Formula  Space group  Case  Method  Remark  Result  measured
Pt  Fm-3m  -  r2SCAN  -  density of electronic states g(E) within roughly 0.2 eV on either side of the Fermi level 1.775 states/eV per atom; Fermi-surface average of vF 4.184 10⁵ m/s  -
NiCo2Al6  #123  under an applied pressure of 4 GPa  PBE  -  density of electronic states g(E) within roughly 0.2 eV on either side of the Fermi level 0.491 states/eV per atom  -
WTe2  -  sheet, both in-plane lattice constants changed by +2%  PW91  -  density of electronic states g(E) within roughly 0.2 eV on either side of the Fermi level 0.147 states/eV per atom  -
LiAg  #221  in the unit cell of LiIn  PBEsol  -  density of electronic states g(E) within roughly 0.2 eV on either side of the Fermi level 0.300 states/eV per atom  -
fcc Ni  -  -  SCAN  -  density of electronic states g(E) within roughly 0.2 eV on either side of the Fermi level 1.180 states/eV per atom; Fermi-surface average of vF 3.642 10⁵ m/s; spin polarization near the Fermi level -76.24 %; largest on-site spin moment 0.764 Bohr magnetons  ordered moment 0.6 μB (fcc, for Ni, 0 K, neutron diffraction)
HfSn  #166  -  WC  -  density of electronic states g(E) within roughly 0.2 eV on either side of the Fermi level 0.726 states/eV per atom; relative total energy (P213 phase taken as zero) 111.8 meV/atom  -
RuSi2  #225  -  PBE  -  density of electronic states g(E) within roughly 0.2 eV on either side of the Fermi level 0.757 states/eV per atom; Fermi-surface average of vF 5.627 10⁵ m/s  -
Sn4SiGe5  #44  +3% (001) biaxial strain, out-of-plane dimension fixed  PBE  -  density of electronic states g(E) within roughly 0.2 eV on either side of the Fermi level 0.123 states/eV per atom; strain energy 16.59 meV/atom; direction-averaged in-plane stress σip (positive for tension) 2.914 GPa  -
Zn2SeTe  #187  -  WC  -  density of electronic states g(E) within roughly 0.2 eV on either side of the Fermi level 0.224 states/eV per atom; Fermi-surface average of vF 5.675 10⁵ m/s  -
Pd4Se  P-421c  on the lattice of Pd4S  AM05  -  density of electronic states g(E) within roughly 0.2 eV on either side of the Fermi level 0.426 states/eV per atom  -
Fe2RhNi  #123  -0.75% [001] uniaxial strain  PBE  -  density of electronic states g(E) within roughly 0.2 eV on either side of the Fermi level 1.011 states/eV per atom; spin polarization near the Fermi level -73.33 %; largest on-site spin moment 3.163 Bohr magnetons; strain energy 0.436 meV/atom; uniaxial stress σ (positive in tension) -1.499 GPa  -
W3Mo  P2/m  +0.75% uniaxial strain along [100]  WC  -  density of electronic states g(E) within roughly 0.2 eV on either side of the Fermi level 0.496 states/eV per atom  -
BiNi  P63/mmc  on the lattice of BiPd  PBEsol  -  density of electronic states g(E) within roughly 0.2 eV on either side of the Fermi level 0.779 states/eV per atom; Fermi-surface average of vF 5.215 10⁵ m/s; largest on-site spin moment 0.000 Bohr magnetons  -
Hf2NbO6  P-3m1  -2.4% uniaxial strain along [0001]  PBEsol  doubtful: the average over energy may be far from the value at the Fermi level itself, and can even change the other way  density of electronic states g(E) within roughly 0.2 eV on either side of the Fermi level 0.719 states/eV per atom  -
SrLi  #221  -  LDA (VWN)  -  density of electronic states g(E) within roughly 0.2 eV on either side of the Fermi level 1.017 states/eV per atom; Fermi-surface average of vF 4.909 10⁵ m/s  -
rhombohedral Sb  -  +2% (0001) biaxial strain, out-of-plane dimension fixed  PBE  doubtful  density of electronic states g(E) within roughly 0.2 eV on either side of the Fermi level 0.053 states/eV per atom  -
W2NbCN2  #6  -  PBEsol  -  density of electronic states g(E) within roughly 0.2 eV on either side of the Fermi level 0.344 states/eV per atom  -
WNbSe3Te  #156  +2% (0001) biaxial strain  r²SCAN+rVV10  -  density of electronic states g(E) within roughly 0.2 eV on either side of the Fermi level 0.504 states/eV per atom  -
Zr2TiC3  P-3m1  -  revPBE  -  density of electronic states g(E) within roughly 0.2 eV on either side of the Fermi level 0.153 states/eV per atom  -
Ir4ZnAlB4  #12  -  PBEsol  -  density of electronic states g(E) within roughly 0.2 eV on either side of the Fermi level 0.212 states/eV per atom  -
CdSnS2  P4mm  -  PBE  doubtful  density of electronic states g(E) within roughly 0.2 eV on either side of the Fermi level 0.115 states/eV per atom  -
Ti2Ni2GeSi3  #6  +3% (001) biaxial strain  PBE  -  density of electronic states g(E) within roughly 0.2 eV on either side of the Fermi level 0.659 states/eV per atom; strain energy 14.24 meV/atom; direction-averaged in-plane stress σip (positive for tension) 5.117 GPa  -
Ta2NbGe6  C222  -  BLYP  -  density of electronic states g(E) within roughly 0.2 eV on either side of the Fermi level 0.387 states/eV per atom  -
rutile-type IrO2  -  -  r²SCAN+D3(BJ)  -  density of electronic states g(E) within roughly 0.2 eV on either side of the Fermi level 0.468 states/eV per atom  -